DFT results

crystal  space group  case  theory  result
Co7Cu3  Amm2  +2% uniaxial strain along [010]  PET-OMat-S (machine-learned potential)  strain-induced change in total energy 2.777 meV/atom; uniaxial tensile stress (negative in compression) 3.828 GPa
Cd$_{4}$SnSeTe$_{4}$  R3m  -  PET-OMAD-S (machine-learned potential)  formation energy per atom -0.30 eV atom⁻¹
MoZrN$_{2}$  P$\bar{3}$m1  -  DFT (PBEsol)  density of states within about 0.2 eV of the Fermi energy 0.356 states/eV per atom
TiCs$_{4}$GeCl$_{12}$  R$\bar{3}$m  at 8 GPa  DFT (PBE)  V/N 23.7 Å3/atom